Computed values

| Compound | Case | Theory | Remark | Binding energy to the surface (negative if bound) [eV] |
|---|---|---|---|---|
| C2H4/α-cristobalite SiO2(101), single-silanol density 4.9 nm⁻² | 0.61 intact molecules per nm² | r²SCAN+rVV10 | this method missed its lab check | -0.34 |
| monomeric TMA on silicon(100)-(2×1) with one H atom on each dimer atom | 0.85 intact molecules per nm² | RPA@PBEsol//r²SCAN+rVV10 | not checked against measurements; counts from the monomer, though the vapour can be largely dimers | -0.38 |
| Zn(iPr)2 adsorbed on hydroxylated α-Al2O3(0001), with 15.3 bridging OH per nm² | 0.73 intact molecules per nm² | HSE06-D3//r²SCAN+rVV10 | not checked against measurements | -1.03 |